First-principles data

At the DFT (PBEsol) level, titanite-type CaGe2O5 (space group C2/c) (+5.4% [100]/[010] shear strain) shows a hole effective mass (harmonic mean over directions) of 2.716 m0, an energy difference ΔE with respect to the unstrained lattice of 5.173 meV atom⁻¹ and a shear stress of 2.772 GPa.